First-principles data

With r2SCAN, we obtain for Ba<sub>3</sub>SrPb<sub>4</sub> (Cm, no. 8) a theoretical E<sub>g</sub> of 0.00 eV.

Experimentally, bulk CdS (sphalerite, F-43m) has a band gap of 2.4 eV. Calculations on the cubic cadmium sulfide (110) surface (F-43m, no. 216) (6.3 Å slab) with PBE yield a theoretical E<sub>g</sub> of 1.74 eV.

Calculations on BiSb<sub>3</sub> (R3m, no. 160) with PBE+D3 yield a theoretical E<sub>g</sub> of 0.00 eV.

Calculations on Sn<sub>2</sub>Sb<sub>2</sub>Se<sub>2</sub>Te<sub>3</sub> (Cm, no. 8) with PBEsol yield a theoretical E<sub>g</sub> of 0.00 eV.

With PBE+D4, we obtain for the Li<sub>2</sub>AgAl (110) surface (F-43m, no. 216) (8.8 Å slab) a theoretical E<sub>g</sub> of 0.00 eV.

Calculations on the HfSnO<sub>4</sub> (010) surface (P2<sub>1</sub>/c, no. 14) (9.6 Å slab) with r2SCAN yield a theoretical E<sub>g</sub> of 3.04 eV.

With BLYP, we obtain for the (010) surface of HfZrO4 (Pc) (15.1 Å film) a theoretical E<sub>g</sub> of 3.51 eV.

With HSE06@PBE, we obtain for an atomically thin sheet of Re<sub>3</sub>S<sub>4</sub>Cl (P-1, no. 2) (2-layer-thick film) a theoretical E<sub>g</sub> of 2.10 eV.

With PBE, we obtain for the Mg<sub>2</sub>SSe (11-20) surface (R3m, no. 160) (14.2 Å slab) a theoretical E<sub>g</sub> of 2.88 eV.

With GW (G0W0@PBE), we obtain for Si2GeO6 (C2) a theoretical E<sub>g</sub> of 7.83 eV.

Experimentally, HfO2 (phase not stated) has a band gap of 5.5 eV. With HSEsol, we obtain for HfO2 (Pca21) a theoretical E<sub>g</sub> of 5.97 eV.

With optB88-vdW, we obtain for AlIn2BN4 (Cm) a theoretical E<sub>g</sub> of 0.59 eV.

With PBE0@PBE, we obtain for an atomically thin sheet of BiSbI<sub>6</sub> (P312, no. 149) (2-layer-thick film) a theoretical E<sub>g</sub> of 3.38 eV.

Calculations on the (0001) surface of beta-Ge3N4 (P63/m) (7.8 Å film) with PBE yield a theoretical E<sub>g</sub> of 0.70 eV.

With HSE06, we obtain for an atomically thin sheet of TaNbSe<sub>2</sub>Te<sub>2</sub> a theoretical E<sub>g</sub> of 0.00 eV.

Calculations on AgPS<sub>3</sub> (C2/m, no. 12) with HSE06@PBE yield a theoretical E<sub>g</sub> of 2.45 eV.

With rev-vdW-DF2, we obtain for Ni<sub>2</sub>Cl<sub>3</sub>Br (C2/m, no. 12) a theoretical E<sub>g</sub> of 0.51 eV.

With PBE, we obtain for the Mn<sub>2</sub>CoO<sub>3</sub> (001) surface (Immm, no. 71) (4.5 Å slab) a theoretical E<sub>g</sub> of 0.00 eV.

When bulk LaSb (NaCl type, Fm-3m) is measured, the band gap is 0 eV (a metal, no gap). Calculations on the rock-salt lanthanum antimonide (001) surface (Fm-3m, no. 225) (12.9 Å slab) with PBE yield a theoretical E<sub>g</sub> of 0.00 eV.

Calculations on the Cs<sub>2</sub>HgO<sub>2</sub> (110) surface (I4/mmm, no. 139) (6.4 Å slab) with PBE yield a theoretical E<sub>g</sub> of 2.10 eV.

Calculations on CsRbPtCl<sub>3</sub>Br<sub>3</sub> (R3m, no. 160) with HSE06@PBE yield a theoretical E<sub>g</sub> of 2.80 eV.

Calculations on the V<sub>2</sub>RuFe (110) surface (P4/mmm, no. 123) (8.3 Å slab) with PBE yield a theoretical E<sub>g</sub> of 0.00 eV.

Calculations on the Ni<sub>2</sub>In<sub>3</sub> (0001) surface (P-3m1, no. 164) (10.7 Å slab) with r2SCAN yield a theoretical E<sub>g</sub> of 0.00 eV.

Calculations on the AuPdSn<sub>2</sub> (11-20) surface (P-3m1, no. 164) (8.4 Å slab) with LDA yield a theoretical E<sub>g</sub> of 0.00 eV.